First-principles data

Task: estimate the HSE06+D3 result for MgOCl (space group No. 12).
Answer: calculated smallest direct gap 5.364 eV